CsClF2 in R-3m by PET-MAD-S 1.6 (machine-learned potential) => wavenumber of the lowest-lying optical phonon at the Brillouin zone centre (negative if imaginary) 45.34 cm^-1